Computed values

compound & symmetry & method & density of states within about 0.4 eV of the Fermi level [states/eV per atom] \\
\hline
Nb3Sb & Pm-3n & HSE06 & 0.425 \\
hexagonal WC & P-6m2 & AM05 & 0.161 \\